Calculated properties

Calculations on the etch step (*C)3CH + F(g) → (*C)3C• + HF(g) (F• taking H) on diamond(111) with a full monolayer of H on the top C atoms, one each (0.88 nm² cell) with HSE06-D3(BJ)//r2SCAN+rVV10 with a CCSD(T) cluster correction (remark: not checked against measurements) yield an energy of reaction between the separated reactants and the separated products of -1.43 eV, a reaction energy with products still adsorbed, relative to the separated reactants of -1.77 eV and an E_des of the gaseous product of 0.34 eV.